vdW-DF-C09 predicts that monoclinic CoCu$_2$Al$_8$(001) [C2/m] (5.0-Å-thick slab) has a DOS near E$_F$ (about ±0.2 eV) of 0.408 states/eV per atom.
GGA-PBEsol predicts that a Ni atom occupying a Cu lattice site (Ni$_\text{Cu}$) (3-fold site) in triclinic Ba$_3$Cu$_4$Sb$_4$ [P-1] (substitution level 1/12) has a substitutional energy of -0.06 eV.
r2SCAN+D3(BJ)-ATM predicts that a neutral Nb interstitial (Nb$_\text{i}$) in triclinic AsNbO$_4$ [P-1] (36-atom supercell, elemental reference states) (remark: doubtful: it includes the strain energy of another functional's geometry) has an E$_f$ of 0.21 eV.
rVV10 gives monoclinic K$_2$Rh$_2$Se$_3$S [Cm] (remark: doubtful: it includes the strain energy of another functional's geometry) a formation enthalpy of -0.73 eV/atom.
GGA-PBEsol gives monoclinic ZrTiN(010) [C2/m] (6.3-Å-thick slab) a surface energy γ of 2.47 J/m^2.
optPBE-vdW gives the (110) surface of TaCu5 [P4/mmm] (7.7 Å film) a vacuum work function of 4.69 eV.
rVV10 predicts that a neutral Se antisite on the S site (Se$_\text{S}$) (next to 3 Ti) in trigonal TiSnSSe$_3$ [P3m1] (36-atom supercell, elemental reference states) has an E$_f$ of 0.45 eV.
SOGGA gives a neutral Al interstitial in InAl4Sb5 [I-4m2] (30-atom cell, from the pure elements) (remark: doubtful: it includes the strain energy of another functional's geometry) an E$_f$ of 1.78 eV.